Crystal; Space group; Functional; Result
Sr2Ni2Cu15; R-3m, rhombohedral; r²SCAN; "CIELAB lightness L* 83; CIE 1976 a* coordinate 0.00; CIELAB yellow-blue coordinate b* 4; chroma C* 4"
CaCrAl11; C2/m, monoclinic; r²SCAN; "C44 58.9 GPa; C55 46.3 GPa; C66 47.1 GPa; C15 -0.1 GPa; C25 -2.6 GPa; C35 1.7 GPa"